According to PBEsol on rescaled r²SCAN geometries (VASP), Sn_Ge at the ISF on the (111) plane in Ge (space group Fd-3m, cubic) (charge 0, relative to its site in the bulk) (remark: not checked against measurements) has a segregation energy in a hexagonally stacked layer 0.4 Å from the fault centre of -0.041 eV and a segregation energy in a hexagonally stacked layer 2.9 Å from the fault centre of -0.027 eV.
According to r²SCAN ΔSCF on r²SCAN+rVV10 geometries, a C atom (in C4H10Ga; bonded to 3 H and C; one of 2 alike) of reacted GaEt3 (split into C4H10Ga (on O) and C2H5 (on Si)) on dried amorphous SiO2, with strained, exposed Si and 1.4 free OH per nm² (coverage 0.69 per nm²) (remark: not checked against measurements; one small patch, and a learned potential made the glass; the surface is metastable, as it has a lower form; other products may be lower) has a C 1s core-level shift with respect to C bound to 3 H and one C in gas-phase triethylgallium of -0.07 eV, an initial-state part of the C 1s shift (relative to C bonded to 3 H and C in gaseous GaEt3) of 0.57 eV and a final-state (screening) part of the C 1s shift (relative to C bonded to 3 H and C in gaseous GaEt3) of -0.64 eV.
At the LAK on r²SCAN geometries level, an O atom (of a hydroxyl; neighbours In at 2.08 Å (which has 4 O), In at 2.14 Å (6 O); H at 1.025 Å; 1.03 Å from the defect) at an O vacancy holding two H (charge +2; as one H on metal and a hydroxyl; the missing O was bonded to 3 In and 1 Ga; nearest metals In at 2.1 Å, Ga at 2.1 Å, In at 2.4 Å, In at 2.6 Å and In at 3.3 Å) in amorphous In-Ga oxide (In:Ga = 2:1) (remark: such values missed their lab check; a learned potential made the glass) shows a ¹⁷O quadrupolar coupling constant C_Q of 5.39 MHz and a η_Q of 0.34.
At the r²SCAN level, an O atom (bonded to 4 In; 3.77 Å from the defect) at interstitial H (charge -1; as a hydroxyl; nearest metals In at 2.4 Å, In at 2.5 Å, In at 2.5 Å, In at 2.6 Å and In at 3.1 Å) in a-InGaZnO (In:Ga:Zn = 10:1:1) (remark: such values missed their lab check; a learned potential made the glass; it may ionize in a larger cell; metals trap two of the electrons, and in HSE06 such forms are almost never as stable as charge +1; includes a lasting rearrangement of the glass) shows a ¹⁷O quadrupolar coupling constant C_Q of 2.30 MHz and a η_Q of 0.69.
According to scalar-relativistic r²SCAN, an isolated pair of neutral Zr and Bi atoms (lowest electronic state found) has an E_HOMO at R = 0.8 Å of -3.71 eV, an E_HOMO at R = 0.9 Å of -3.62 eV, an E_HOMO at R = 1 Å of -3.58 eV, an E_HOMO at R = 1.1 Å of -3.42 eV, an E_HOMO at R = 1.2 Å of -3.64 eV and an E_HOMO at R = 1.3 Å of -4.11 eV.
At the HSE06 on r²SCAN geometries level, an O atom (bonded to 1 In, 1 Ga and 2 Zn; 3.93 Å from the defect) at an O vacancy holding one H (charge +1; as H on metal; the missing O was bonded to 1 In, 1 Ga and 2 Zn; nearest metals Zn at 1.6 Å, In at 2.0 Å, Ga at 2.5 Å, Zn at 3.1 Å and Zn at 3.3 Å) in a-InGaZnO (In:Ga:Zn = 1:1:2) (remark: such values missed their lab check; a learned potential made the glass; includes a lasting rearrangement of the glass) shows a ¹⁷O quadrupolar coupling constant C_Q of 2.66 MHz.
At the transition-state theory on optB88-vdW//r²SCAN+rVV10 (no better than guessing on published processes) level, the initial uptake of tricarbonyl(trimethylenemethane)ruthenium after the inhibitor aniline (100 Pa; a full layer wherever it stays) on clean Mo(110) vs. amorphous SiO2 with 4.1 OH/nm² (precursor at 10 Pa) (remark: r2SCAN+rVV10 missed its lab check on sticking probabilities; first steps on ideal surfaces, not a film's selectivity; one patch of a glass that a learned potential made; the limits are for a further step that takes 1 s or no time; the reference surface relaxed to a lower form; the slab has a lower form; this approach missed its lab check on selectivity; uptake on Mo(110) is rough) shows a lower bound on log10 of the ratio of uptake rates, Mo(110) to SiO2, at 150 °C of -12.8, a lower bound on log10 of the ratio of uptake rates, Mo(110) to SiO2, at 250 °C of -13.2, a lower bound on log10 of the ratio of uptake rates, Mo(110) to SiO2, at 350 °C of -13.3, an upper limit of log10 of the uptake rate on Mo(110) over that on SiO2 at 150 °C of -10.8, an upper limit of log10 of the uptake rate on Mo(110) over that on SiO2 at 250 °C of -6.9 and an upper limit of log10 of the uptake rate on Mo(110) over that on SiO2 at 350 °C of -3.9.
At the ωB97M-V/C-PCM//B3LYP-D4 level, the cleavage of the Si–O bond by H2O2 (O–O bond retained) in water for the Si(OH)3-OSi(OH)3 cluster model of SiO2 (3 further explicit waters, etchant at 1 mol/L, associative path) (remark: this method missed its lab check) shows a maximum Gibbs energy rise from the reactants or any minimum to a later transition state at 25 °C of 77.0 kJ mol⁻¹ and a common logarithm of the transition-state theory (TST) rate per bond per second in 1 molar etchant at 25 °C of -0.7.